First-principles data

We ran HSE06 on interstitial H paired with a N dopant on an O site in α-quartz silica (net spin 1 μB at charge -1 and 0 μB at charge -2, in a metastable form at charge -2) (remark: one charge is never the lowest (negative U); the pair isn't bound at some charges; one vibration describes it poorly; from an extrapolated curve; such values missed their lab check) and found that its Huang–Rhys factor S for relaxation in charge state -2 from the geometry of charge state -1 is 63. When gaseous Cu(nacnac)(OH2) (name: aqua(N,N'-dimethyl-2,4-pentanediiminato)copper) is calculated with ωB97M-V without VV10//ωB97X-D3(BJ), the dipole moment μ is 3.76 D. When an In atom (neighbours O at 2.09, 2.15, 2.19, 2.19 and 2.30 Å; H at 1.83 Å; nearest metal Ga at 3.00 Å; 1.83 Å from the defect) at an O vacancy holding two H (charge 0; as two H on metals; the missing O was bonded to 1 In, 1 Ga and 2 Zn; nearest metals Zn at 1.9 Å, Zn at 2.0 Å, In at 2.2 Å, Ga at 2.3 Å and Ga at 3.6 Å) in amorphous In-Ga-Zn oxide (In:Ga:Zn = 1:4:1) is calculated with r²SCAN ΔSCF (remark: not checked against measurements; a learned potential made the glass; includes a lasting rearrangement of the glass), the ΔBE(In 3d) relative to the In mean in the defect-free film is 0.04 eV. When the gas-phase reaction Re(SiH3)(CO)5 → Re(CO)5 + SiH3 is calculated with a collision-limit estimate on r²SCAN-D4//PBE0-D3(BJ) (remark: not checked against measurements), the upper limit of log10 k∞ (k∞ in s⁻¹) at 200 °C is -10.6, the upper limit of log10 k∞ (k∞ in s⁻¹) at 300 °C is -5.6 and the upper limit of log10 k∞ (k∞ in s⁻¹) at 400 °C is -2.0. We ran PBEsol on HSE06 geometries on an Al dopant on a Zr site paired with an Al dopant on a Hf site in ordered Hf$_{0.5}$Zr$_{0.5}$O$_{2}$ [Pc] (polar orthorhombic phase, Hf and Zr in alternate (001) planes, charge -1, spin 1/2, about C1 symmetry, nucleus: O with 1 Al at 1.99 Å, 1 Zr at 2.40 Å and 1 Hf at 2.42 Å, with the most spin) (remark: this charge is never the stable one) and found that its ¹⁷O Fermi contact term is -26.8 MHz, its ¹⁷O anisotropic HFCC A$_{aniso}$ (A∥ = A$_{iso}$ + 2A_aniso) is -93.3 MHz, its ¹⁷O C$_{Q}$ is -9.26 MHz and its spin density integrated over the atom's Voronoi cell is 0.629 electrons. When the reaction of IrF$_{5}$I with HI to form IrF$_{4}$I$_{2}$ and HF in the gas phase is calculated with ωB97X-D3(BJ), the transition-state entropy at 298 K and 1 bar (relative to the separated reactants, quartet path, step 1 of 2) is -130.6 J/(mol K) and the zero-point contribution to the transition-state enthalpy (relative to the separated reactants, quartet path, step 1 of 2) is 2.3 kJ/mol. When interstitial H paired with an In dopant on a Hf site in m-hafnium oxide (net spin 1 μB at charge -1 and 0 μB at charge -2, in a metastable form at charge -1) is calculated with r2SCAN (remark: one charge is never the lowest (negative U); the pair isn't bound at some charges; such barriers missed their lab check, and real ones can be far lower), the E$_{b}$ (Marcus), electron capture, q = -1 is 0.05 eV. We ran r2SCAN on an O atom (bonded to 1 In, 1 Ga and 2 Zn at 1.94 to 2.17 Å) in amorphous In-Ga-Zn oxide (In:Ga:Zn = 2:1:3) (defect-free, quenched sample 4) (remark: such values missed their lab check; a learned potential made the glass; the sign means little, as η is near 1) and found that its C_Q (e²qQ/h) of ¹⁷O is 1.12 MHz and its asymmetry η$_{Q}$ of the quadrupole coupling tensor is 0.95.